First-principles data

Within DFT (r2SCAN), NbOI₂-structured NbOI₂ in the monolayer limit (at +4% strain along the halogen-bridged axis with the other axis held, in a form with the cell's two metals shifted opposite ways, on the polar form's lattice) (remark: not checked against measurements) is found to have an energy referenced to the polar configuration of 4.78 meV per 8-atom cell.